Calculated properties

HfS2 (P-3m1) with 5.56% of the S sites occupied by Cl (1.7×10²¹ cm⁻³) (layered bulk crystal, periodic neutral dopants, pristine r2SCAN+rVV10 cell, no SOC) was studied in r2SCAN on r2SCAN+rVV10 geometries (remark: the same calculation in HSE06 missed its lab check), where its optical (conductivity) effective mass of electrons equals 0.775 mₑ and its unscreened plasma frequency equals 1.72 eV.

Within r2SCAN on r2SCAN+rVV10 geometries, Br-doped 2H-WSe2 (P63/mmc) with 1.56% of Se sites substituted (5.0×10²⁰ cm⁻³) (layered bulk crystal, periodic neutral dopants, pristine r2SCAN+rVV10 cell, no SOC) (remark: the same calculation in HSE06 missed its lab check; the mass is rough, as the band is strongly mixed) is found to have an optical (conductivity) effective mass of electrons of 0.610 mₑ and an unscreened plasma frequency of 1.07 eV.

Within TASK on r2SCAN geometries, In-doped MgZnO2 (Pmc2₁), 6.25% In_Zn, 1.3×10²¹ cm⁻³ (ordered alloy supercell, periodic charge-neutral doping, pristine r2SCAN lattice constants, SOC not included) (remark: the same calculation in HSE06 missed its lab check; the mass is rough, as the band is strongly mixed) is found to have an optical (conductivity) effective mass of electrons of 0.537 mₑ and an unscreened plasma frequency of 1.84 eV.

Within r2SCAN, cubic In2O3 (space group Ia-3) in which Sb replaces 1.56% of the In atoms (4.8×10²⁰ cm⁻³) (ordered neutral dopants, site CN = 6 (O neighbors), undoped-host lattice (r2SCAN), w/o SOC) (remark: the same calculation in HSE06 missed its lab check) is found to have an optical (conductivity) effective mass of electrons of 0.382 mₑ and an unscreened plasma frequency of 1.86 eV.